1. 3C-carborundum [#216], point defect Gd_C: r2SCAN nearest-neighbour Gd–Si distance, charge state +4 2.50 Å, Gd displacement from the ideal lattice site, charge state +4 0.98 Å, nearest-neighbour Gd–Si distance, charge state +3 2.48 Å, Gd displacement from the ideal lattice site, charge state +3 0.98 Å, nearest-neighbour Gd–Si distance, charge state +2 2.48 Å, Gd displacement from the ideal lattice site, charge state +2 0.93 Å